Simulation summary

We ran OFR2 on ordered AlP₀.₅As₀.₅ [Pmn2₁] and found that its electron effective mass is 0.34 electron masses.